At the r2SCAN level, substitutional B on the Ga site at the As core of the Lomer edge dislocation in GaAs [F-43m, cubic] (Burgers vector 1/2⟨110⟩, line along ⟨110⟩, glide plane (001), core structure: 5/7 ring, one defect per 16.0 Å of line) (remark: the crystal between the cell's cores is strongly sheared) shows a shortest bond length of B at the dislocation core in the 0 charge state of 2.09 Å, a Löwdin charge on B at the dislocation core in charge state 0 of -0.42 e, a distance of the lowest-energy site from the dislocation core centre, charge state 0 of 5.6 Å and an excess Voronoi volume of its most stable site in the clean dislocation core, for charge state 0 of -8.6 %.